Computed values

Crystal	Symmetry	System	Functional	Near-Fermi-level density of states (DOS, window half-width ≈ 0.4 eV) [states/eV per atom]
Si$_6$Ge$_5$Sn	P3m1	cobalt substituting for silicon (site 3 of 6), on 1 of 18 sublattice sites	PBE	0.168